DFT (r2SCAN) predicts that CaGaAl in P-6m2 has a wavelength of the dip in R(λ) of 420 nm and a dip reflectance of 38 %.
r²SCAN+rVV10 predicts that C10H10ClCrNO3 in P-1 has a 24 component of the elastic stiffness tensor in Voigt notation of 1.3 GPa, a 25 component of the elastic stiffness tensor in Voigt notation of 3.1 GPa, a 26 component of the elastic stiffness tensor in Voigt notation of -0.5 GPa, a 34 component of the elastic stiffness tensor in Voigt notation of -5.5 GPa, a 35 component of the elastic stiffness tensor in Voigt notation of -7.6 GPa and a 36 component of the elastic stiffness tensor in Voigt notation of 0.8 GPa.